crystal, space group, theory, volume [Å³/atom]
hexagonal Ca₂SSe, #187, PBE+SOC, 30.3